Simulation summary

## CoGe₂ (I4/mmm, #139)
GGA-PBE results
remark: doubtful: it includes the strain energy of another functional's geometry
energy relative to the Cmce structure: 328.8 meV/atom

## CaF2-type CoSi₂
DFT-LDA results
remark: doubtful: it includes the strain energy of another functional's geometry
energy relative to the Cmce structure: -31.41 meV/atom